First-principles data

Task: estimate the HSE06 hybrid DFT result for S substituting for N (site 2 of 2) in MgSc3N (space group P1) (1 in 6).
Answer: substitution energy 0.4 eV

Task: estimate the PET-OMAD-S+D3(BJ) (machine-learned potential) result for the (112̄0) facet of ordered Mg₀.₂₅Zn₀.₇₅Te (space group #156) (slab thickness = 6.5 Å).
Answer: surface energy 0.5 J/m²

Q: What does HSE06 hybrid DFT give for a neutral oxygen-site vacancy (site 2 of 8) in MgGeNb₂O₈ (space group #8) (36-site supercell)?
A: The mean outward shift of the defect site's first shell of neighbours is -0.058 Å and the largest shift of a host atom is 0.289 Å.

Task: estimate the MACE-MPA-0 (machine-learned potential) result for In4GaPAs4 (space group Cm).
Answer: volume 28 Å³ per atom

Q: What does MACE-MPA-0 (machine-learned potential) give for a neutral oxygen interstitial in La₃SbO₇ (space group #63) (44-atom host supercell, chemical potentials taken from the elemental phases)?
A: The defect formation energy is 0.9 eV.

Q: What does DFT (PBEsol) give for RuPtNi₂ (space group #119)?
A: The calculated band gap is 0.0 eV.

Q: What does HSE06 hybrid DFT give for the (110) facet of Hf₅Mn₄Ga (space group #123) (slab thickness = 4.5 Å)?
A: The calculated band gap is 0.0 eV.

Task: estimate the HSEsol result for a substitutional tin impurity at the silicon site in ZrFe₁₀Si₂ (space group #12) (site fraction 1/4).
Answer: density of states within about 0.4 eV of the Fermi level 0.374 states/eV per atom, spin polarisation near the Fermi level -21.76 %, net spin moment of the cell 51.16 μB and largest spin moment on one atom 3.054 μB

Task: estimate the PET-OMat-S (machine-learned potential) result for the (001) facet of AgSn₂Bi (space group #63) (slab thickness = 4.3 Å).
Answer: surface energy 0.4 J/m²

Task: estimate the TM result for the (010) surface of SnBiSe3 (space group P21/m) (8.1 Å film).
Answer: electron affinity 4.0 eV

Task: estimate the DFT (PBEsol) result for a neutral copper antisite on the magnesium site (12-fold site) in Mg₂ScCu (space group #99) (32-atom host supercell, chemical potentials taken from the elemental phases).
Answer: defect formation energy 0.4 eV

Q: What does r2SCAN+rVV10 give for a neutral W-on-Pd antisite (site 3 of 5) in WMnPd14 (space group P4/mmm) (32-atom cell, from the pure elements)?
A: The defect formation energy is -0.2 eV.

Q: What does SevenNet-l3i5 (machine-learned potential) give for Cs₂TlMnCl₆ (space group #225)?
A: The longitudinal speed of sound in a polycrystal is 2.912 km/s, the transverse speed of sound in a polycrystal is 1.446 km/s and the elastic Debye temperature is 151.7 K.

Q: What does HSE03 give for a substitutional phosphorus impurity at the selenium site (3-fold site) in Sb₃Se₄ (space group #166) (site fraction 1/16)?
A: The density of states within about 0.4 eV of the Fermi level is 0.327 states/eV per atom.

Task: estimate the r2SCAN meta-GGA result for NbW₂Mo (space group #71).
Answer: lattice constant a 3.187 Å, lattice constant b 4.498 Å, lattice constant c 9.082 Å, density 14.20 g/cm³, mean distance to the nearest neighbour 2.751 Å and mean distance from Mo to its 8 nearest neighbours 2.752 Å

Task: estimate the r2SCAN+D3(BJ)-ATM result for a neutral hydrogen interstitial in ordered Hf₀.₈Zr₀.₂S₀.₂Se₁.₈ (space group #156) (45-site supercell) (remark: doubtful).
Answer: net spin moment of the cell 0.469 μB and largest spin moment on one atom 0.060 μB

Q: What does DFT-LDA give for a neutral Mg-on-Sc antisite in MgScZr2 (space group Pmm2) (32-atom cell, from the pure elements) (remark: doubtful: it includes the strain energy of another functional's geometry)?
A: The defect formation energy is 0.3 eV.

Task: estimate the PET-MAD-S 1.6 (machine-learned potential) result for a neutral gallium antisite on the aluminum site in BaGaAl (space group #129) (24-atom host supercell, chemical potentials taken from the elemental phases).
Answer: defect formation energy -0.2 eV

Task: estimate the vdW-DF3-opt2 result for a substitutional zinc impurity at the gold site (4-fold site) in Sr₂Au₃Al₄Sb (space group #115) (site fraction 1/12).
Answer: density of states within about 0.4 eV of the Fermi level 0.420 states/eV per atom

Task: estimate the TPSS result for K₂PtI₂Br₂ (space group #65) (remark: doubtful).
Answer: hole mass (harmonic mean over directions) 1.781 m_e

Q: What does r2SCAN meta-GGA give for the (001) facet of CaPtGe (space group #14) (slab thickness = 13.9 Å)?
A: The density of states within about 0.2 eV of the Fermi level is 0.488 states/eV per atom.

Q: What does r2SCAN meta-GGA give for the (112̄0) facet of Zr₆InC (space group #148) (slab thickness = 8.5 Å)?
A: The surface energy is 1.7 J/m².

Q: What does HSE06 hybrid DFT give for a neutral copper-site vacancy (site 1 of 2) in AgCu₂BiF₈ (space group #82) (24-atom host supercell, chemical potentials taken from the elemental phases) (remark: doubtful: it includes the strain energy of another functional's geometry)?
A: The defect formation energy is 3.8 eV.

Task: estimate the r2SCAN+SOC result for LaGa₃ (space group #12).
Answer: density of states within about 0.2 eV of the Fermi level 0.209 states/eV per atom